First-principles data

PBEsol run on α-cristobalite SiO2(101) with 4.9 single silanols per nm², band of the O-H stretch of weakly hydrogen-bonded OH bonded to Si (4 modes per cell) at the reacting site after the step O-H* + MoOCl4 → O-MoOCl3* + HCl, 1.6 nm² cell (remark: not checked against measurements; the product may have lower forms) finished: integrated IR absorption intensity per cell, polarised along the surface normal = 150 km/mol